We ran DFT (PBEsol) on TiSi5C6 in P3m1 (+1% uniaxial strain along [11-20], other dimensions held) and found that its average distance from each atom to its closest neighbor is 1.905 Å, its minimum first-shell distance around Ti is 1.982 Å and its largest Ti–ligand distance in the first coordination shell is 2.062 Å.

When TaNb5As3P3 in Cm (+1.2% shear strain between [010] and [001]) is calculated with r2SCAN meta-GGA, the average distance from each atom to its closest neighbor is 2.553 Å, the minimum first-shell distance around Nb is 2.526 Å and the largest Nb–ligand distance in the first coordination shell is 2.650 Å.

When 4H-BaSrMn2O6 (+3% biaxial strain in the (0001) plane, other dimensions held) is calculated with DFT (PBEsol) (remark: not the ground state), the average distance from each atom to its closest neighbor is 2.104 Å, the minimum first-shell distance around O is 1.911 Å and the largest O–ligand distance in the first coordination shell is 1.938 Å.

When baddeleyite (ZrO2) (-2.25% biaxial strain in the (010) plane, other dimensions held) is calculated with DFT-LDA (remark: doubtful), the average distance from each atom to its closest neighbor is 2.029 Å and the minimum first-shell distance around Zr is 2.000 Å.

When BaNaAl8 in C2/m (on the lattice of BaSrAl8) is calculated with DFT (PBE), the average distance from each atom to its closest neighbor is 2.819 Å and the average nearest-neighbor distance at the 16-coordinate Na site is 3.527 Å.

We ran rev-vdW-DF2 on MoCrTe4 in P-6m2 (+1.5% shear strain between [11-20] and [1-100]) and found that its average distance from each atom to its closest neighbor is 2.706 Å, its minimum first-shell distance around Cr is 2.676 Å and its largest Cr–ligand distance in the first coordination shell is 2.684 Å.

We ran DFT (PBEsol) on MgCd2ZnS4 in Pm (+2.4% biaxial strain in the (001) plane, other dimensions held) and found that its average distance from each atom to its closest neighbor is 2.445 Å, its minimum first-shell distance around Cd is 2.526 Å and its largest Cd–ligand distance in the first coordination shell is 2.567 Å.

We ran DFT (PBEsol) on SnTi3Se8 in P-4 (on the lattice of SnGe3Se8) and found that its average distance from each atom to its closest neighbor is 2.403 Å and its average nearest-neighbor distance at the 4-coordinate Ti site is 2.392 Å.

When 1T-HfSe2 in P-3m1 (+3% shear strain between [11-20] and [0001]) is calculated with PBE+D3(BJ), the average distance from each atom to its closest neighbor is 2.664 Å, the minimum first-shell distance around Se is 2.664 Å and the largest Se–ligand distance in the first coordination shell is 2.668 Å.

When RbGaSiO4 in P6_3 (on the lattice of RbAlSiO4) is calculated with DFT (PBE), the average distance from each atom to its closest neighbor is 1.858 Å and the average nearest-neighbor distance at the 4-coordinate Ga site is 1.839 Å.

When 2H-WSSe (+1.5% shear strain between [1-100] and [11-20]) is calculated with PBE+D3(BJ), the average distance from each atom to its closest neighbor is 2.447 Å, the minimum first-shell distance around S is 2.407 Å and the largest S–ligand distance in the first coordination shell is 2.417 Å.

When TiMo3S4Se4 in Pmm2 (+3% biaxial strain in the (010) plane, other dimensions held) is calculated with r²SCAN+rVV10, the average distance from each atom to its closest neighbor is 2.493 Å, the minimum first-shell distance around Mo is 2.455 Å and the largest Mo–ligand distance in the first coordination shell is 2.546 Å.

When a sheet of BiInSe2Te (-1% biaxial strain in its plane) is calculated with DFT (PBEsol), the average distance from each atom to its closest neighbor is 2.822 Å, the vertical height h between the lowest and highest atoms is 7.029 Å, the minimum first-shell distance around In is 2.683 Å and the largest In–ligand distance in the first coordination shell is 2.683 Å.

We ran DFT (PBE) on Mg3Al2N4 in C2/c (+3% biaxial strain in the (100) plane, other dimensions held) and found that its average distance from each atom to its closest neighbor is 2.027 Å, its minimum first-shell distance around Al is 1.909 Å and its largest Al–ligand distance in the first coordination shell is 1.972 Å.

We ran DFT (PBEsol) on RuRhCo2 in Cmmm (+1.6% biaxial strain in the (001) plane, other dimensions held) and found that its average distance from each atom to its closest neighbor is 2.575 Å, its minimum first-shell distance around Co is 2.575 Å and its largest Co–ligand distance in the first coordination shell is 2.626 Å.

When TiWNi2 in P4/mmm (on the lattice of TiWRu2) is calculated with DFT (PBEsol), the average distance from each atom to its closest neighbor is 2.630 Å and the average nearest-neighbor distance at the 13-coordinate Ni site is 2.782 Å.

When Cd4ZnTe5 in Imm2 (-4.5% biaxial strain in the (001) plane, other dimensions held) is calculated with DFT (PBE), the average distance from each atom to its closest neighbor is 2.709 Å, the minimum first-shell distance around Cd is 2.772 Å and the largest Cd–ligand distance in the first coordination shell is 2.788 Å.

When Cs2Au2Br3Cl3 in Fmm2 (-3.6% biaxial strain in the (100) plane) is calculated with DFT (PBE) (remark: doubtful), the average distance from each atom to its closest neighbor is 2.729 Å, the minimum first-shell distance around Au is 2.365 Å, the largest Au–ligand distance in the first coordination shell is 2.577 Å and the out-of-plane strain normal to (100) is 2.628 %.

We ran DFT (PBE) on Al5P3As2 in R3m (+2% uniaxial strain along [0001], other dimensions held) and found that its average distance from each atom to its closest neighbor is 2.429 Å, its minimum first-shell distance around As is 2.457 Å and its largest As–ligand distance in the first coordination shell is 2.510 Å.

We ran PBE+D3(BJ) on Sb3AsSe3 in R3m (+2.4% uniaxial strain along [1-100], other dimensions held) and found that its average distance from each atom to its closest neighbor is 2.486 Å, its minimum first-shell distance around Se is 2.406 Å and its largest Se–ligand distance in the first coordination shell is 2.591 Å.

When a sheet of VTe2 (on the lattice of CrTe2) is calculated with DFT (PBEsol), the average distance from each atom to its closest neighbor is 2.694 Å, the vertical height h between the lowest and highest atoms is 3.383 Å and the average nearest-neighbor distance at the 6-coordinate V site is 2.694 Å.

We ran DFT-LDA on Hf2Si3C3Sn2 in R3m (on the lattice of Ge2Si3C3Sn2) and found that its average distance from each atom to its closest neighbor is 2.129 Å and its average distance from the Hf site to its first coordination shell is 2.671 Å.

When AuAgSn2 in P-6m2 (on the lattice of AuCuSn2) is calculated with DFT (PBE), the average distance from each atom to its closest neighbor is 2.741 Å and the average nearest-neighbor distance at the 8-coordinate Ag site is 2.785 Å.

When ScAl2N3 in P3m1 (on the lattice of GaAl2N3) is calculated with DFT (PBEsol), the average distance from each atom to its closest neighbor is 1.870 Å and the average nearest-neighbor distance at the 4-coordinate Sc site is 1.993 Å.

We ran DFT (PBEsol) on Hf2ZrSiO8 in I-42m (on the lattice of Hf2ZrTiO8) and found that its average distance from each atom to its closest neighbor is 1.895 Å and its average nearest-neighbor distance at the 4-coordinate Si site is 1.681 Å.

When La4Mn3FeSi4 in Pmm2 (+3% biaxial strain in the (001) plane, other dimensions held) is calculated with DFT (PBEsol), the average distance from each atom to its closest neighbor is 2.590 Å, the minimum first-shell distance around La is 3.013 Å and the largest La–ligand distance in the first coordination shell is 3.315 Å.

When TiSiN2O in Cc (+1% uniaxial strain along [001], other dimensions held) is calculated with DFT (PBEsol), the average distance from each atom to its closest neighbor is 1.712 Å, the minimum first-shell distance around Ti is 1.810 Å and the largest Ti–ligand distance in the first coordination shell is 1.932 Å.

We ran DFT (PBE) on V4AlTe8 in F-43m (on the lattice of Nb4AlTe8) and found that its average distance from each atom to its closest neighbor is 2.678 Å and its average nearest-neighbor distance at the 9-coordinate V site is 3.001 Å.

We ran DFT (PBEsol) on NiCuAl4 in P4/mmm (on the lattice of PtCuAl4) and found that its average distance from each atom to its closest neighbor is 2.516 Å and its average nearest-neighbor distance at the 10-coordinate Ni site is 2.576 Å.

When alpha-SnSe in Pnma (+2.25% uniaxial strain along [010], other dimensions held) is calculated with rev-vdW-DF2, the average distance from each atom to its closest neighbor is 2.769 Å, the minimum first-shell distance around Se is 2.769 Å and the largest Se–ligand distance in the first coordination shell is 2.848 Å.

When Al2S3 in Cc (on the lattice of Ga2S3) is calculated with DFT (PBEsol), the average distance from each atom to its closest neighbor is 2.227 Å and the average nearest-neighbor distance at the 4-coordinate Al site is 2.272 Å.

We ran DFT (PBE) on CaCoO2 in P4/mmm (+2% uniaxial strain along [100], other dimensions held) and found that its average distance from each atom to its closest neighbor is 2.060 Å, its minimum first-shell distance around O is 1.901 Å and its largest O–ligand distance in the first coordination shell is 1.940 Å.